{"compound": "calcium thorium sulfide (Ca2ThS3)", "space_group": "P6_3/mmc", "method": "HSE06", "calculated energy gap [eV]": 0.27}